r2SCAN+U predicts that Co1 In3 Na3 O8 (R-3m) has a mean Bader basin volume (Na) of 8.1 Å³, a mean Bader basin volume (Co) of 7.1 Å³, a mean Bader basin volume (In) of 12.1 Å³ and a mean Bader basin volume (O) of 14.8 Å³. r²SCAN gives Ti2MnFe (Fm-3m) a mean Bader basin volume (Ti) of 10.7 Å³, a mean Bader basin volume (Mn) of 17.2 Å³ and a mean Bader basin volume (Fe) of 17.6 Å³.